DFT results

According to PBE+D3(BJ), SnCdO2 (space group No. 8) has a density of 5.820 g/cm³, a mean distance to the nearest neighbour of 2.145 Å, a lattice constant a of 14.79 Å, a lattice constant b of 5.578 Å, a lattice constant c of 5.546 Å and a β of the conventional cell of 100.1 °.
According to PBEsol, Pb3Ge5 (space group No. 8) has a density of 7.476 g/cm³, a mean distance to the nearest neighbour of 2.635 Å, a lattice constant a of 14.47 Å, a lattice constant b of 3.809 Å, a lattice constant c of 9.078 Å and a β of the conventional cell of 119.0 °.